Calculated properties

Pb<sub>2</sub>F<sub>7</sub> (No. 87) | r²SCAN+rVV10 | ΔH<sub>f</sub> -2.14 eV per atom
Mn2NiPdAs2 (P4/nmm) | DFT (r2SCAN) | ΔH<sub>f</sub> -0.40 eV per atom
AgAuTcI6 (R3) | r²SCAN+rVV10 | ΔH<sub>f</sub> -0.16 eV per atom
FePt2Cu (Cmmm) | DFT (r2SCAN) | ΔH<sub>f</sub> -0.27 eV per atom
BaCrF<sub>6</sub> (No. 166) | r²SCAN+rVV10 | ΔH<sub>f</sub> -3.44 eV per atom
Ba<sub>2</sub>VWO<sub>6</sub> (No. 225) | r²SCAN+rVV10 | ΔH<sub>f</sub> -2.98 eV per atom
NaZnP (No. 216) | DFT (PBE) | ΔH<sub>f</sub> -0.27 eV per atom
CuFe<sub>2</sub>(AsO<sub>4</sub>)<sub>2</sub>(OH)<sub>2</sub> (No. 2) | r²SCAN+U | ΔH<sub>f</sub> -1.41 eV per atom
Mn<sub>3</sub>SbTe<sub>2</sub> (No. 63) | DFT (r2SCAN) | ΔH<sub>f</sub> -0.38 eV per atom
Tl2CuFeF6 (I4/mmm) | r²SCAN+U | ΔH<sub>f</sub> -2.10 eV per atom
Na<sub>2</sub>Bi<sub>2</sub>Sc<sub>3</sub>F<sub>17</sub> (No. 2) | r²SCAN+rVV10 | ΔH<sub>f</sub> -3.49 eV per atom
CsCuH<sub>2</sub> (No. 71) | DFT (r2SCAN) | ΔH<sub>f</sub> -0.21 eV per atom